| Formula | Case | Functional | Interatomic distance of the newly created Co-O bond in the reaction product [Å] |
|---|---|---|---|
| hydroxylated monoclinic HfO2(-111), with 2.3 terminal OH and 2.3 bridging OH per nm² | reaction Co(CO)3(NO) → Co(CO)2(NO)* + CO (neutral ligand's displacement), 1.31 nm² cell | r²SCAN+rVV10 | 1.99 |